[r2SCAN] W₂AlRbO₈ in P3̄m1, #164: Vzz at the Rb nucleus = -3.66 ×10²¹ V/m², ηQ(Rb) = 0.00, Rb quadrupolar coupling magnitude = 11.8 MHz, highest Rb NQR frequency = 5.91 MHz, Vzz at the Al nucleus = -0.048 ×10²¹ V/m², ηQ(Al) = 0.00
[r2SCAN] Ba4ZnIr2O10 in Cmc21: Vzz at the Zn nucleus = -5.67 ×10²¹ V/m², ηQ(Zn) = 0.20, Zn quadrupolar coupling magnitude = 16.7 MHz, highest Zn NQR frequency = 4.98 MHz
[r2SCAN] RhCr₂Te₄ in Fdd2, #43: Vzz at the Cr nucleus = -1.15 ×10²¹ V/m², ηQ(Cr) = 0.87, Cr quadrupolar coupling magnitude = 4.18 MHz, highest Cr NQR frequency = 2.34 MHz, Vzz at the Rh nucleus = 1.31 ×10²¹ V/m², ηQ(Rh) = 0.21
[r2SCAN+rVV10] BiAgSr in Pnma, #62: Vzz at the Bi nucleus = -27.5 ×10²¹ V/m², ηQ(Bi) = 0.33, Bi quadrupolar coupling magnitude = 281 MHz, highest Bi NQR frequency = 46.4 MHz
[r2SCAN] Pt₂La₂GeAs in P6̄m2, #187: Vzz at the La nucleus = -3.41 ×10²¹ V/m², ηQ(La) = 0.00, La quadrupolar coupling magnitude = 17.0 MHz, highest La NQR frequency = 3.64 MHz, Vzz at the As nucleus = -14.0 ×10²¹ V/m², ηQ(As) = 0.00
[r2SCAN] LaRh6Sb4 in P-6m2: Vzz at the La nucleus = -5.64 ×10²¹ V/m², ηQ(La) = 0.00, La quadrupolar coupling magnitude = 28.1 MHz, highest La NQR frequency = 6.02 MHz
[r2SCAN] ScZrAl2 in P4/mmm: Vzz at the Sc nucleus = -0.06 ×10²¹ V/m², ηQ(Sc) = 0.00, Sc quadrupolar coupling magnitude = 0.307 MHz, highest Sc NQR frequency = 0.066 MHz, Vzz at the Zr nucleus = 3.42 ×10²¹ V/m², ηQ(Zr) = 0.00
[r2SCAN+rVV10] GdNa₃Br₃Cl₃ in R3, #146: Vzz at the Gd nucleus = 1.12 ×10²¹ V/m², ηQ(Gd) = 0.00, Gd quadrupolar coupling magnitude = 34.4 MHz, highest Gd NQR frequency = 17.2 MHz, Vzz at the Br nucleus = 7.61 ×10²¹ V/m², ηQ(Br) = 0.76
[r2SCAN] Ca2Rh2Al in Immm: Vzz at the Al nucleus = 4.46 ×10²¹ V/m², ηQ(Al) = 0.47, Al quadrupolar coupling magnitude = 15.8 MHz, highest Al NQR frequency = 4.56 MHz
[r2SCAN] Ga₄Zn₃MgBa₂ in P4̄m2, #115: Vzz at the Ba nucleus = 4.89 ×10²¹ V/m², ηQ(Ba) = 0.27, Ba quadrupolar coupling magnitude = 27.9 MHz, highest Ba NQR frequency = 14.1 MHz, Vzz at the Mg nucleus = -0.59 ×10²¹ V/m², ηQ(Mg) = 0.00
[r2SCAN] SnInRh₂ in P4/mmm, #123: Vzz at the Sn nucleus = -3.50 ×10²¹ V/m², ηQ(Sn) = 0.00
[r2SCAN] YBiTeO6 in P-31c: Vzz at the Te nucleus = 2.35 ×10²¹ V/m², ηQ(Te) = 0.00, Vzz at the O nucleus = 11.5 ×10²¹ V/m², ηQ(O) = 0.36, O quadrupolar coupling magnitude = 7.14 MHz, highest O NQR frequency = 2.09 MHz
[r2SCAN] V7W2Mo2 in C2/m: Vzz at the W nucleus = -2.87 ×10²¹ V/m², ηQ(W) = 0.79, Vzz at the Mo nucleus = -2.51 ×10²¹ V/m², ηQ(Mo) = 0.17, Mo quadrupolar coupling magnitude = 1.34 MHz, highest Mo NQR frequency = 0.399 MHz
[r2SCAN] Rb5Nb3OF18 in I4cm: Vzz at the O nucleus = -1.08 ×10²¹ V/m², ηQ(O) = 0.00, O quadrupolar coupling magnitude = 0.667 MHz, highest O NQR frequency = 0.200 MHz
[r2SCAN] Al₃AgY in I4mm, #107: Vzz at the Y nucleus = 4.76 ×10²¹ V/m², ηQ(Y) = 0.00, Vzz at the Ag nucleus = -3.07 ×10²¹ V/m², ηQ(Ag) = 0.00
[r2SCAN] GaRu₂CaC in Cmcm, #63: Vzz at the C nucleus = -3.30 ×10²¹ V/m², ηQ(C) = 0.27